Computed values

compound	space group	case	functional	remark	substitutional energy [eV]
cobalt nickel silicide Co3NiSi4	R3	Au_Ni defect, 1 in 4	r²SCAN	-	3.12
niobium tungsten selenide NbWSe4	P-6m2	Sb_Nb defect, 1 in 4	rVV10	-	3.73
HfZrSi2O8	I-4m2	Al_Si defect (site 1 of 2), 1 in 6	PBE	-	2.58
vanadium tungsten nitride VWN2	Pmm2	Mo_W defect, 1 in 8	PET-OMat-S (machine-learned potential)	-	-0.30
MgCu2-type ZrZn2	-	In_Zn defect, 1 in 16	PET-OMat-S (machine-learned potential)	-	0.15
tantalum titanium silicide TaTi3Si4	Pmmm	Nb_Ta defect, 1 in 4	LDA	doubtful: it includes the strain energy of another functional's geometry	-0.23
copper indium gallium oxide Cu2InGaO4	P-3m1	Hg_Ga defect, 1 in 4	MACE-MPA-0 (machine-learned potential)	-	3.95
InGa5P3As3	Pm	Ge_P defect (site 2 of 3), 1 in 6	PBE	doubtful: it includes the strain energy of another functional's geometry	1.33
orthorhombic Ir3WO8	Immm, #71	bismuth on the iridium site (site 1 of 2), 1 in 6	PBE	-	-0.46
ZrWAlC	P-6m2	Ta substituting for Zr, 1 in 8	PBEsol	-	0.25
cadmium zinc tin oxide CdZnSn2O6	R3	Al_Zn defect, 1 in 4	PBE	doubtful	-2.63
Hf2SiAs3	P-4m2	P_As defect (8-fold site), 1 in 12	PBEsol	-	-0.43
ordered SnS1.5Se0.5	R-3m	Br_Se defect, 1 in 4	PBEsol+D3(BJ)	doubtful: it includes the strain energy of another functional's geometry	-0.81
GeSi2	P-3m1	C_Ge defect, 1 in 8	PET-MAD-S 1.6 (machine-learned potential)	-	1.76
copper indium aluminum sulfide Cu2InAlS4	I-4	Zn_Cu defect (site 1 of 2), 1 in 8	SevenNet-l3i5 (machine-learned potential)	-	-0.31
zirconium tantalum carbide ZrTa2C3	P-3m1	B_C defect (site 2 of 4), 1 in 18	r²SCAN	-	0.64